formula & space group & theory & electrons per atom (filled shells, C 2p) & band centre from the valence band top (filled shells, C 2p) [eV] & electrons per atom (filled shells, H 1s) & band centre from the valence band top (filled shells, H 1s) [eV] & electrons per atom (filled shells, O 2p) & band centre from the valence band top (filled shells, O 2p) [eV] \\
\hline
C₉H₁₃NO₃S₂ & No. 31 & r2SCAN+rVV10 & 2.9 & -4.96 & 0.7 & -5.57 & 4.9 & -2.95 \\